formula	symmetry	case	theory	energy of cleavage [J m-2]
NbAsSe5	P21/m	sheet, 2-layer slab	r2SCAN+D3(BJ)	0.47
tantalum tungsten tin sulfide TaW2SnS8	Cm	sheet, 1L	r2SCAN+D3(BJ)	0.42
Sn4PtS8Se2	Cm	sheet, 2-layer slab	PET-MAD-S 1.6+D3(BJ) (machine-learned potential)	0.33
W2S3Te	P2/m	sheet, 1 layer	rVV10	0.47